Computed values

Formula	Symmetry	Case	Theory	Remark	Hole effective mass (harmonic mean over directions) [m0]
AsB2Ga2N3	Imm2	-	HLE16	-	0.741
MgHgTe2	Pmn21	-	r²SCAN	-	0.431
delafossite CuGaO2	-	+3.38% shear strain between [1-100] and [0001]	GGA-PBEsol	doubtful	1.658
Au2PbSe4Si	I222	on the lattice of BaAu2SiSe4	optB88-vdW	-	0.466